Computed values

Compound  Symmetry  System  Method  Remark  Result
monoclinic HfO2  P21/c  Si on Hf's site next to W on Hf's site, net spin 1 μB at charge +1 and 2 μB at charge 0, in a metastable form at charge 0  r2SCAN meta-GGA  the host also self-traps holes; such energies were too low in their lab check  vertical emission energy for radiative hole capture at charge state 0 2.41 eV; vertical optical transition energy for hole ionization at q = +1 4.18 eV
ordered Hf0.5Zr0.5O2  Pc  V_O–Si_Hf, O site, 2 Hf + 2 Zr neighbours at a mean 2.19 Å, net moment 1 μB at charge +1 and 0 μB at charge 0, metastable form at charge 0  r2SCAN meta-GGA  one charge is never the lowest (negative U); such energies were too low in their lab check  vertical photoluminescence energy for electron capture at charge +1 0.28 eV; E_abs for electron photoemission to the conduction band from q = 0 (vertical) 1.85 eV
4H-SiC  P63mc  S_C–Ge_Si, at h-C and h-Si lattice sites, total magnetization 1 μB for q = +1 and 0 μB for q = 0  DD-r2SCAN  the pair isn't bound at some charges; such values missed their lab check  vertical photoluminescence energy for electron capture at charge +1 0.15 eV; E_abs for electron photoemission to the conduction band from q = 0 (vertical) 1.16 eV; vertical emission energy for radiative hole capture at charge state 0 2.34 eV; vertical optical transition energy for hole ionization at q = +1 3.35 eV
hexagonal La2O3  P-3m1  Si_La center, total magnetic moment 1 μB for q = 0 and 0 μB for q = -1, metastable configuration at q = 0  HISS  one charge is never the lowest (negative U); the host also self-traps holes; such values missed their lab check  vertical emission energy for radiative hole capture at charge state -1 2.79 eV; vertical optical transition energy for hole ionization at q = 0 5.69 eV
w-AlN  -  V_N–V_Al, overall spin moment 0 μB when the defect charge is 0, 1 μB when it is -1  r2SCAN meta-GGA  a lower electronic state was found; such energies were too low in their lab check  vertical photoluminescence energy for electron capture at charge 0 1.81 eV; E_abs for electron photoemission to the conduction band from q = -1 (vertical) 4.15 eV; vertical emission energy for radiative hole capture at charge state -1 0.75 eV; vertical optical transition energy for hole ionization at q = 0 3.10 eV
diamond cubic Si  Fd-3m  S on Si's site next to Te on Si's site, net spin 1 μB at charge +1 and 0 μB at charge 0  r2SCAN meta-GGA  depends on the cell's size; such energies were too low in their lab check  vertical photoluminescence energy for electron capture at charge +1 0.05 eV; E_abs for electron photoemission to the conduction band from q = 0 (vertical) 0.07 eV; vertical emission energy for radiative hole capture at charge state 0 0.70 eV; vertical optical transition energy for hole ionization at q = +1 0.72 eV